* Si dangling bond with three Si back-bonds in the near-interface region of Si(001) covered by Al₂O₃, 0.5 Å into the Si from interface 2, the lower (001) face of Si against Al2O3, total charge 0, reaction: Si• + HF → Si-F + H: LC-ωPBE (remark: one path at one site in one model; the released atom ends up bonded, not free; an end point may not be fully relaxed; not checked against measurements) reaction energy for infinitely separated reactants and products 0.03 eV